First-principles data

Calculations on the (010) surface plane of ZrMoSi in Pnma (t_film = 3.5 Å) with HSE06 hybrid DFT yield a calculated band-gap energy of 0.00 eV.
Calculations on HfVS2Se2 in Pm with r2SCAN meta-GGA yield a D(E) averaged from about 0.2 eV below to about 0.2 eV above EF of 0.301 states/eV per atom, a spin polarization near the Fermi level of 69.64 % and a maximum local spin moment of 1.337 Bohr magnetons.
With DFT (PBEsol), we obtain for a substitutional Cu impurity at the Co site (Cu_Co) in MnCo₂Al in Fm3̄m (doped with 25% copper) an a-axis length of 5.686 Å, an avg. dopant–NN distance (8 neighbors) of 2.480 Å and a relative change in volume per atom of 3.286 %.
With HSE06 hybrid DFT, we obtain for a substitutional B impurity at the N site (B_N) (next to 3 Mo and 3 Zr) in ZrMoN₂ in Pnma (substitution level 1/16) a D(E) averaged from about 0.4 eV below to about 0.4 eV above EF of 0.194 states/eV per atom.
With HSE06 hybrid DFT, we obtain for the (010) surface plane of InAl₃AsSb₃ in Cm (t_film = 8.7 Å) a mean nearest-neighbour distance of 2.579 Å, a slab thickness between the outermost nuclei of 7.516 Å and a shortest interatomic contact of 2.436 Å.
Calculations on Bi₂TeSe₃Cl₈ in P1 with r2SCAN+D3(BJ) yield an enthalpy of formation of -0.79 eV/atom.
With r2SCAN+rVV10, we obtain for a substitutional Bi impurity at the Ti site (Bi_Ti) in SnB₂TiO₆ in R3̄ (substitution level 1/4) (remark: doubtful: the cells may differ in a second way, such as a distortion that only some of them made, so their differences needn't come from the stated change) a substitution energy of 6.58 eV.
Calculations on the (110) surface plane of AgHS in Ama2 (t_film = 10.8 Å) with PBEsol+D3(BJ) yield a CBM depth below vacuum of 3.87 eV.
Calculations on delafossite PtCoO₂ with DFT-LDA yield a D(E) averaged from about 0.4 eV below to about 0.4 eV above EF of 0.305 states/eV per atom.
Calculations on the (010) surface plane of Ru₃Pt₂Ag in Cm (t_film = 8.1 Å) with PET-OMat-S (machine-learned potential) yield a surface formation energy of 2.10 J/m².
With r2SCAN meta-GGA, we obtain for a substitutional Sn impurity at the Bi site (Sn_Bi) (3-fold site) in CaBi₂TiO₆ in R3 (substitution level 1/6) a total spin moment ms of the cell of 1 Bohr magnetons and a maximum local spin moment of 0.335 Bohr magnetons.
Calculations on a neutral Ca vacancy (next to 9 Ca and 3 Mg) in Ca5Mg in P-62m (36-atom cell, Mg-rich) with r2SCAN meta-GGA yield an energy of formation of 0.96 eV.